compound, space group, system, method, result
Y5RhAu4, P4/mmm, "(110) surface, 7.5 Å film", HISS, theoretical band gap 0.0 eV
ordered Hf₀.₇₅Ti₀.₂₅S₂, R3̄m, -, r²SCAN, mean electron mass 0.34 electron masses
ordered In₀.₆Al₀.₄P, Cm, "neutral point defect Va_In (site 2 of 3), 30-atom cell, μi = μi(pure element)", r2SCAN+D3(BJ), defect formation energy 4.8 eV
(0001)-oriented IrCaO₃ surface, R3̄, 19.4-Å-thick slab, TASK, work function 4.6 eV
ZrIrP, Pnma, "(100) surface, 6.5 Å film", r²SCAN, density of states within about 0.2 eV of the Fermi level 0.364 states/eV per atom
Cu2HgSiS2Se2, Fmm2, "In substituting for Si, 1 in 4", PET-OMat-S (machine-learned potential), substitution energy 0.2 eV
BaMoWO6, P312, -, r²SCAN, energy of formation -2.5 eV per atom
Cu₂RbI₃, Pnma, -, DD-RSH-CAM+SOC, theoretical widest gap near the Fermi level 4.506 eV; theoretical gap between filled and empty levels 4.506 eV